First-principles data

At the transition-state theory on rev-vdW-DF2//r2SCAN+rVV10 level, WCl5 adsorbed on a full inhibitor layer of acetic acid (bound by AcOH + NH2* → C2H3O2* + NH3; 4.3 per nm²), less one molecule per cell, on amorphous Si3N4 with 4.3 NH2 and 4.3 NH per nm² (1.16 nm² cell) (remark: not checked against measurements; one patch of a glass that a learned potential made; the slab has a lower form; with estimated vibrations) shows a Arrhenius activation energy of molecular desorption (400 °C) of 1.11 eV, a log10 of the rate constant of molecular desorption in s⁻¹ (250 °C) of 7.4, a log10 of the rate constant of molecular desorption in s⁻¹ (400 °C) of 9.8 and a log10 of the rate constant of molecular desorption in s⁻¹ (550 °C) of 11.3. According to DFT (PBEsol), the step along [0-11] (that of faces tilted towards (100)) on the (211) surface of cubic molybdenum (space group Im$\bar{3}$m) (vicinal model: unreconstructed (411), single-height steps, terrace width = 4.5 Å) (remark: such dipoles came out smaller than the few measured ones) has a step dipole moment per period (positive if it lowers the work function) of 0.145 D. According to rev-vdW-DF2, Sc(CH$_3$C(CH$_2$)CH$_3$)Br$_2$* on Al–Sc-terminated Al$_3$Sc(111) (remark: this method missed its lab check) has a formation energy (against Sc(s), HBr(g), CH4(g) and H2(g)) of -2.82 eV. According to rev-vdW-DF2, an atomic F adlayer on the Ni/Si-terminated NiSi(010) surface (b < a < c) (slab cell with a surface area of 1.16 nm²) (remark: not checked against measurements) has a mean formation energy per adsorbate (0.9 per nm², against F2(g)) of -4.29 eV, a mean formation energy per adsorbate (3.5 per nm², against F2(g)) of -4.28 eV and a mean formation energy per adsorbate (6.9 per nm², against F2(g)) of -4.25 eV. According to r2SCAN-D4//ωB97X-D3(BJ), the reactant complex of the gas-phase ligand exchange MoO2I2 + Al(CH3)3 → MoO2(CH3)I + Al(CH3)2I (singlet) (remark: not checked against measurements) has an enthalpy at 298 K relative to the separated reactants of -54.4 kJ/mol. At the r2SCAN+rVV10 level, Al$_{0.67}$Sc$_{0.33}$N in the flat-layer P6_3/mmc-type hexagonal structure (planarity imposed), 8.33% of cation sites occupied by Y (epitaxial constraint: wurtzite-phase (0001), biaxial strain +3%, single quasirandom configuration, Al$_{28}$Sc$_{16}$Y$_4$N$_{48}$) shows an effective coordination number of N of 4.2 and a mean bond length of N of 2.009 Å. At the r2SCAN+rVV10 level, HfCl$_4$ on mono-Br-terminated Si(100)-(2×1), both dimer atoms carrying one Br each (non-dissociative adsorption, θ = 0.85 nm⁻²) shows a shortest nonbonded distance from adsorbate Hf to surface Br of 3.80 Å and a largest change in Hf-Cl bond length on adsorption of 0.011 Å. At the DFT (r2SCAN) level, near-interfacial V_O in an amorphous Hf$_{0.5}$Zr$_{0.5}$O$_2$/SiO$_2$ bilayer, both layers amorphous (0.3 Å into the amorphous Hf0.5Zr0.5O2 from interface 1, total charge +1, reaction: H in the O vacancy → the vacancy + H on a nearby anion) (remark: one path at one site in one model; not checked against measurements) shows a forward barrier of 2.17 eV.